Computed values

Cu (111), bare, reaction Mo(cht)(CO)3 → C10H7MoO3* + H* (by C-H scission; Mo(cht)(CO)3 = tricarbonyl(cycloheptatriene)molybdenum), A = 0.88 nm² per cell; RPBE//r2SCAN+rVV10 (remark: r2SCAN+rVV10 missed its lab check on barriers; crowded by its periodic images; the adsorbed molecule has a nearly broken bond); barrier height measured from the adsorbed state 0.90 eV
amorphous Si3N4 with 4.3 F and 4.3 NH per nm², reaction N-H* + RuO4 → N-RuO3(OH)*, 1.16 nm² cell; optB88-vdW//r2SCAN+rVV10 (remark: r2SCAN+rVV10 missed its lab check on barriers; a lower path may exist; its edge-sharing tetrahedra may be unusually reactive; one patch of a glass that a learned potential made; the slab has a lower form); barrier height measured from the adsorbed state 1.85 eV; apparent activation energy relative to the separated reactants 1.23 eV
Mo (110), bare, reaction Mo(C6H6)2 → C12H11Mo* + H* (by C-H scission), A = 1.12 nm² per cell; optB88-vdW//r2SCAN+rVV10 (remark: r2SCAN+rVV10 missed its lab check on barriers; crowded by its periodic images; the adsorbed molecule has a nearly broken bond); barrier height measured from the adsorbed state 1.09 eV
pristine anatase TiO₂(101), etch step *OH + *OH → *O + H2O(g) (H2O forming from OH and a neighbouring OH; once the site has reacted with 2 HF), surface area of 1.16 nm² per cell; r2SCAN+rVV10 (remark: not checked against measurements; the initial surface may have a lower form); activation energy 0.64 eV; reverse barrier from the adsorbed products 0.29 eV
H/Ge(100)-(2×1) with H-Ge-Ge-H dimers, etch step (*Ge)2(*GeH)GeH + HF(g) + H2O(g) → (*Ge)2(*GeH)GeF + H2(g) + H2O(g) (HF replacing H, with H2O as the proton's relay), simulation cell of 1.28 nm²; HSE06-D3(BJ)//r2SCAN+rVV10 with a ωB97M-V cluster correction (remark: r2SCAN+rVV10 missed its lab check on barriers); barrier height ΔE‡ above the adsorbed pre-reaction complex 1.77 eV; E_TS (relative to separated reactants) 1.04 eV; reverse barrier from the adsorbed products 1.81 eV
hydroxylated α-cristobalite SiO₂(101) with 4.9 single silanols per nm², reaction O-H* + SiMe3(NMe2) + NH3 → O-SiMe3* + HNMe2 + NH3 (first ligand exchange), A = 1.63 nm² per surface cell; RPBE//r2SCAN+rVV10 (remark: r2SCAN+rVV10 missed its lab check on barriers; the saddle covers only part of the step); ΔE‡ (from the adsorbed state) 1.05 eV; TS energy vs. separated reactants 0.79 eV; reverse barrier from the adsorbed products 2.00 eV; energetic span of the reaction path, desorption included (largest rise from any state to a later one) 1.16 eV
hydroxylated monoclinic ZrO₂(1̄11) with 4.5 bridging OH/nm², reaction O-Zr(C5H5)(NMe2)2* → O-Zr(C5H5)(NMeCH2)* + HNMe2 (hydrogen transfer between ligands; following O-H* + ZrCp(NMe2)3 → O-Zr(C5H5)(NMe2)2* + HNMe2; the grafted Zr is bonded to two O of the surface), A = 1.33 nm² per surface cell; HSE06-D3(BJ)//r2SCAN+rVV10 (remark: not checked against measurements); activation energy 2.12 eV; reverse barrier from the adsorbed products 0.36 eV; energetic span of the reaction path, desorption included (largest rise from any state to a later one) 2.32 eV
AlN (101̄0) facet with one Al–NH₂ bond per top Al and one N–H bond per top N, reaction N-AlMeCl* + H → N-AlCl(CH2)* + H2 (hydrogen abstraction by a radical; following N-H* + AlMe2Cl → N-AlMeCl* + CH4; the grafted Al is bonded to one N and one NH2 of the surface), in-plane supercell area of 0.93 nm²; HSE06-D3(BJ)//r2SCAN+rVV10 (remark: not checked against measurements); intrinsic activation energy (adsorbed state to transition state) 0.28 eV; energy of the transition state with respect to the infinitely separated reactants 0.24 eV; reverse barrier from the adsorbed products 0.39 eV; overall barrier for reaction and desorption, taken as the largest uphill energy difference from any earlier to any later state 0.28 eV
H-Si(111) surface with each top Si atom singly terminated, etch step (*Si)GeH(OH)2 → *Si(OH) + GeH(OH)(g) (GeH(OH) leaving), simulation cell of 1.15 nm²; HSE06-D3(BJ)//r2SCAN+rVV10 (remark: r2SCAN+rVV10 missed its lab check on barriers); activation energy 1.26 eV; overall reaction barrier, taken as the greatest climb from any state to a later one on the energy profile including desorption 1.31 eV
clean (110) face of AlAs, reaction Sb (adatom) + As (top layer) → Sb (top layer) + As (adatom) (an adatom's exchange into the top layer), A = 1.36 nm² per surface cell; rev-vdW-DF2//r2SCAN+rVV10 (remark: not checked against measurements; a lower path may exist); activation energy 1.30 eV; barrier for the reverse reaction 0.75 eV
m-HfO₂(001), clean surface, etch step *HfBr2 + HBr(g) → *HfBr2-Br + H (on 1 O) (HBr splitting its H-Br bond; once the site has reacted with 2 HBr), surface area of 1.06 nm² per cell; rev-vdW-DF2//r2SCAN+rVV10 (remark: not checked against measurements; the surface is metastable, as it has a lower form); barrier height measured from the adsorbed state 0.06 eV; E_TS relative to the separated reactants -0.20 eV; effective activation energy E_a,eff (largest uphill climb from any state to a later one) 0.06 eV
W (110), bare, reaction Hf(NMe2)4 → C8H23HfN4* + H* (by C-H scission; Hf(NMe2)4 = tetrakis(dimethylamido)hafnium) at a full inhibitor layer of CF3COOH (bound by CF3COOH → C2OF3* + O* + ½ H2; 3.4 per nm²), less one molecule per cell,, A = 1.48 nm² per cell; optB88-vdW//r2SCAN+rVV10 (remark: not checked against measurements; the adsorbed precursor is ionized, so this holds only at about one per cell); barrier height measured from the adsorbed state 0.26 eV